According to r2SCAN, the Ba4HfO6 (11-20) surface [R-3c, No. 167] has a surface formation energy of 0.7 J m⁻².